DFT results

r2SCAN+rVV10 predicts that a surface O atom (bonded to 2 Si, and to Ru of the adsorbate; 2.0 Å below the adsorbate-free surface's top heavy atom) beside the adsorbed product of the step O-Ru(C5H5)* + H2O → O-Ru(OH)* + CpH (earlier: RuCp2 binds at O-H and loses Cp as CpH) on α-cristobalite SiO2(101) surface with 4.9 single silanol groups per nm² (coverage 0.61 per nm²) (remark: another spin state is lower; the product may have lower forms) has a shortest bond length O-Si of 1.64 Å, a longest bond length O-Si of 1.68 Å and a bond length O-Ru (to the adsorbate) of 2.14 Å.